DFT results

1. Al4PAsSb2 (Amm2), Si substituting for P, 1 in 4: r2SCAN substitution energy E_sub 2.14 eV
2. YFePdSi2 (I-4m2), (100) surface, 9.9 Å film: PBEsol vacuum work function 4.26 eV
3. Mg2AuAg (No. 225), Ca_Mg, 1 in 16: r2SCAN substitution energy E_sub 0.16 eV
4. Ba2Ca3Ag2 (No. 12): r2SCAN closest atom–atom distance 3.109 angstrom
5. Fe5Zn (No. 65), (010) surface, 11.8 Å film: r2SCAN net magnetic moment μ 2.18 Bohr magnetons per atom
6. Ga4AlP4As (I-4m2), (100) surface, 7.8 Å film: PET-OMAD-S (machine-learned potential) surface formation energy 0.85 J/m^2
7. InAl2BN4 (No. 111), Sc_In, 1 in 8: PBEsol substitution energy E_sub -3.01 eV
8. Ta3Nb4N7 (No. 156): HSE06 calculated E_LUMO − E_HOMO 0.000 eV
9. TiSbSe4 (No. 12): r²SCAN-L (remark: doubtful: it includes the strain energy of another functional's geometry) ΔHf -0.69 eV/atom
10. SrNi2Zn3 (No. 191), Pt_Ni, 1 in 12: PET-OMat-S (machine-learned potential) substitution energy E_sub -1.10 eV
11. LaZrGe (No. 139), neutral V_La, 30-atom cell: PBEsol DOS near EF (about ±0.4 eV) 1.113 states/eV per atom
12. gallium tantalate (No. 60): PBEsol B0 240 GPa